Computed values

At the HSE06 (relaxed in HSE06) level, interstitial F in amorphous In-Ga-Zn oxide (In:Ga:Zn = 1:3:2) (at a site where it rests at charge -1 as a fluoride ion, with F bonded to Zn at 1.96 Å, Ga at 1.98 Å, Fermi level at the conduction band minimum, against ½F2) (remark: a learned potential made the glass; not checked against measurements; one site in one model) shows a formation energy of the defect in the -1 charge state of -3.44 eV.
According to HSE06 (relaxed in HSE06), O-site F in amorphous In-Zn mixed oxide ([In]:[Zn] = 1:5) (at an O site originally bonded to Zn at 1.98 Å, In at 2.09 Å, In at 2.10 Å, Fermi level at the conduction band minimum, against ½F2 and ½O2) (remark: a learned potential made the glass; not checked against measurements; one site in one model) has a formation energy of the defect in the +1 charge state of -1.62 eV.
At the RPBE//rev-vdW-DF2 level, adsorbed CH3CNHCH3 on Ir(111) (remark: the same calculation in rev-vdW-DF2 missed its lab check) shows a ΔE_form with CH4, NH3 and H2 gases as the energy reference of 2.97 eV.
At the RPBE//rev-vdW-DF2 level, CCCHCHCC adsorbed on Al/Ir-terminated IrAl(110) (remark: the same calculation in rev-vdW-DF2 missed its lab check) shows a formation energy referenced to gas-phase CH4 and H2 of 10.16 eV.
According to HISS, Cl at an interstitial site in amorphous In-Ga-Zn oxide (In:Ga:Zn = 2:3:1 at. ratio) (at a site where it rests at charge -1 as a chloride ion, with Cl bonded to In at 2.48 Å, In at 2.70 Å, In at 2.76 Å, Fermi level at the conduction band minimum, against ½Cl2) (remark: a learned potential made the glass; not checked against measurements; one site in one model) has a formation energy of the defect in the -1 charge state of -1.21 eV.
According to r2SCAN+rVV10//rev-vdW-DF2, the CHCHC adsorbate on the Si termination of TiSi(210) (axis convention b < c < a) (remark: the same calculation in rev-vdW-DF2 missed its lab check) has a formation energy referenced to gas-phase CH4 and H2 of 3.81 eV.
At the optB88-vdW//rev-vdW-DF2 level, acac adsorbed on Ru/Si-terminated CsCl-type RuSi(110) (acac: acetylacetonate) (remark: the same calculation in rev-vdW-DF2 missed its lab check) shows a ΔE_form with CH4, H2O and H2 gases as the energy reference of 4.33 eV.
At the optB88-vdW//rev-vdW-DF2 level, SiI3 on the Si-terminated (110) surface of Mo3Si (remark: the same calculation in rev-vdW-DF2 missed its lab check) shows a ΔE_form with HI, SiH4 and H2 gases as the energy reference of -4.39 eV.
According to HSE06, substitutional N at the O site in a-InGaZnO with In:Ga:Zn = 3:2:1 (at an O site originally bonded to Ga at 1.88 Å, Ga at 1.89 Å, In at 2.25 Å, In at 2.29 Å, Fermi level at the conduction band minimum, against ½N2 and ½O2) (remark: a learned potential made the glass; not checked against measurements, and a related check on crystals missed; a single hole may be bound too weakly; one site in one model) has a formation energy of the defect in the 0 charge state of 4.89 eV.
At the r2SCAN level, amorphous Mo2C with an Mo vacancy (mean over sites) (remark: not checked against measurements; a learned potential made the glass; sites were chosen for an easy hop of the host's atom) shows a vacancy formation energy relative to bulk Mo of 1.91 eV.
According to RPBE//rev-vdW-DF2, Mo(CO) adsorbed on Mo(321) precovered with 10.8 N per nm² (1.11 nm² cell) (remark: the same calculation in rev-vdW-DF2 missed its lab check on clean surfaces; the surface itself rearranges; the layer has a lower arrangement that the search missed; the search may have missed a lower arrangement of the layer) has a reaction energy to form it from solid molybdenum and gaseous CH4, H2O and H2 of 1.32 eV and a shift in adsorption energy vs. the clean surface (positive if weaker) of -0.23 eV.
At the HISS level, a single water molecule incorporated molecularly or as two hydroxyl groups in melt-quenched amorphous InGaZnO4 (270 K/ps) (at a site beside a void where it rests at charge 0 as two hydroxyls, with O bonded to Ga at 1.99 Å, Zn at 2.02 Å, Zn at 2.03 Å, and O bonded to Ga at 2.03 Å, In at 2.26 Å, In at 2.46 Å, Fermi level at the conduction band minimum, against water vapour) (remark: a learned potential made the glass; not checked against measurements, and a related check on crystals missed; without dispersion; one site in one model) shows a formation energy of the defect in the 0 charge state of -1.46 eV.
According to HSE06, O-site F in amorphous In-Ga mixed oxide ([In]:[Ga] = 1:1) (at an O site originally bonded to Ga at 1.83 Å, In at 2.11 Å, In at 2.16 Å, Fermi level at the conduction band minimum, against ½F2 and ½O2) (remark: a learned potential made the glass; not checked against measurements; one site in one model) has a formation energy of the defect in the +1 charge state of -0.52 eV.
According to r2SCAN, an interstitial O2 molecule in amorphous In-Ga-Zn oxide (In:Ga:Zn = 3:1:2) (at a site beside a void where it rests at charge 0 as a triplet O2 molecule, with O bonded to no metal, and O bonded to no metal, Fermi level at the conduction band minimum, against O2 gas) (remark: a learned potential made the glass; not checked against measurements, and a related check on crystals missed; without dispersion; one site in one model) has a formation energy of the defect in the 0 charge state of 0.37 eV and a formation energy of the defect in the -1 charge state of 0.28 eV.
At the rev-vdW-DF2 level, MoCp adsorbed on Si-terminated Mo5Si3(110) (remark: this method missed its lab check) shows an E_f [reference phases: Mo(s), CH4(g), H2(g)] of 4.21 eV.
According to rev-vdW-DF2, atomic Rh adsorbed on Rh(211) (remark: this method missed its lab check) has a ΔEf (reference: Rh(s)) of 0.40 eV.
According to r2SCAN+rVV10//rev-vdW-DF2, Si2 adsorbed on Si-terminated MnP-type RhSi(011) (axes b < a < c) (remark: the same calculation in rev-vdW-DF2 missed its lab check) has a formation energy referenced to gas-phase SiH4 and H2 of -0.42 eV.
At the HSE06 level, substitutional N at the O site in a-InGaZnO with In:Ga:Zn = 1:4:1 (at an O site originally bonded to Ga at 1.85 Å, Ga at 1.90 Å, Ga at 2.13 Å, Zn at 2.20 Å, Fermi level at the conduction band minimum, against ½N2 and ½O2) (remark: a learned potential made the glass; not checked against measurements, and a related check on crystals missed; a single hole may be bound too weakly; one site in one model) shows a formation energy of the defect in the 0 charge state of 4.72 eV.
At the r2SCAN+rVV10//rev-vdW-DF2 level, Ta(C2H4)Cl4 on the Al-terminated (110) surface of Al3Ta (remark: the same calculation in rev-vdW-DF2 missed its lab check) shows a reaction energy to form it from solid tantalum and gaseous CH4, HCl and H2 of -3.64 eV.
According to rev-vdW-DF2, adsorbed CH2CH2OH on Ru(0001) (remark: this method missed its lab check) has a ΔE_form with CH4, H2O and H2 gases as the energy reference of 1.19 eV.
According to HISS, interstitial H near the GeO2/Ge(001) interface (6.3 Å into the Ge from interface 1, bonded to 2 Ge at charge +1, bonded to 1 Ge at charge -1, Fermi level at the VBM of Ge, against H2 molecules) (remark: one site in one model; not checked against measurements) has a formation energy, charge state +1 of 1.15 eV and a formation energy, charge state 0 of 1.98 eV.
According to r2SCAN, interstitial H near the interface of HfO2/SiO2 on Si(001) (0.2 Å into the Si from interface 1, the upper (001) face of Si against SiO2, bonded to 2 Si at charge +1, bonded to 1 Si at charge -1, Fermi level at the VBM of Si, against H2 molecules) (remark: one site in one model; not checked against measurements) has a formation energy, charge state +1 of 0.41 eV, a formation energy, charge state 0 of 0.86 eV and a formation energy, charge state -1 of 1.54 eV.
At the r2SCAN+rVV10//rev-vdW-DF2 level, IrCl(CO) adsorbed at the (011) face of IrSi with Si termination (axis convention b < a < c) (remark: the same calculation in rev-vdW-DF2 missed its lab check; some starts fell apart, so it may be short-lived) shows an E_f [Ir(s)/CH4(g)/H2O(g)/HCl(g)/H2(g) references] of 0.50 eV.
At the optB88-vdW//rev-vdW-DF2 level, SiF2I on the Si-terminated (111) surface of CoSi2 (remark: the same calculation in rev-vdW-DF2 missed its lab check) shows a ΔE_form (ref. HF(g), SiH4(g), HI(g), H2(g)) of -4.33 eV.